DFT results

Mg4GeSe5 (space group I4/m)
functional: DFT-HSE06
hole mass (harmonic mean over directions): 0.211 m_e
shear modulus (Hill average): 43.24 GPa
Young's modulus (Hill average): 106.4 GPa
highest zone-centre vibration of the computed cell: 235.7 cm⁻¹
Poisson's ratio (Hill average): 0.230
longitudinal speed of sound in a polycrystal: 5.240 km/s

CuAgAl2C2O2Cl8 (space group P1), under uniaxial strain of +0.75% in the [010] direction
functional: r2SCAN+D3(BJ)
computed smallest direct gap: 3.930 eV